DFT results

compound, space group, method, energy of formation [eV/atom], experiment
barium calcium neptunium oxide (Ba2CaNpO6), "P2_1/c, no. 14", r2SCAN, -3.31, Ba2CaNpO6 (phase not stated): formation enthalpy = -3159.3 kJ/mol (298.15 K)
C15H13Cl2N3O5, "Cc, no. 9", r2SCAN+rVV10, -0.24, -
molybdenum iron nickel nitride (Mo6FeNi3N2), "P2_1, no. 4", r2SCAN, -0.23, -
Y-Ti-Sn compound Y2Ti3Sn4, "Pnma, no. 62", r2SCAN, -0.63, -
Y-Fe-Zn compound Y6Fe2Zn, "Immm, no. 71", r2SCAN, -0.03, -
lithium potassium molybdate, "Cc, no. 9", r2SCAN, -2.31, -
W-Fe-Pt compound WFe2Pt3, "P4/mmm, no. 123", r2SCAN, -0.30, -
lanthanum actinium antimonide (La2AcSb3), "Immm, no. 71", r2SCAN+rVV10, -1.50, -